{"compound": "C₁₈H₁₄O₄S₃", "space_group": "P2₁", "method": "r²SCAN+rVV10 shifted to the HSE06 gap", "static refractive index n(0)": 1.84, "high-frequency dielectric constant": 3.40, "refractive index n (λ = 589 nm)": 1.91, "optical anisotropy Δn in the long-wavelength limit": 0.087, "optical anisotropy Δn (589 nm)": 0.104, "reciprocal dispersive power": 18}
{"compound": "C₁₀H₁₀Br₆N₂O₂U", "space_group": "P1̄", "method": "r²SCAN+rVV10 shifted to the HSE06 gap", "static refractive index n(0)": 1.81, "high-frequency dielectric constant": 3.26, "refractive index n (λ = 589 nm)": 1.85, "optical anisotropy Δn in the long-wavelength limit": 0.280, "optical anisotropy Δn (589 nm)": 0.310, "reciprocal dispersive power": 21}
{"compound": "CrCoF₅", "space_group": "Immm", "method": "r²SCAN+U shifted to the HSE06 gap", "static refractive index n(0)": 1.55, "high-frequency dielectric constant": 2.39, "refractive index n (λ = 589 nm)": 1.56, "optical anisotropy Δn in the long-wavelength limit": 0.033, "optical anisotropy Δn (589 nm)": 0.038, "reciprocal dispersive power": 51}
{"compound": "BiAgBa₂", "space_group": "Fm3̄m", "method": "r²SCAN shifted to the HSE06 gap + SOC", "static refractive index n(0)": 5.14, "high-frequency dielectric constant": 26.4, "refractive index n (λ = 589 nm)": 3.56, "lowest photon energy with direct absorption coefficient α_dir ≥ 1 μm⁻¹ [eV]": 0.71, "calculated energy difference ΔE (absorption onset minus band gap) [eV]": 0.48, "lowest photon energy with direct absorption coefficient α_dir ≥ 10 μm⁻¹ [eV]": 0.73}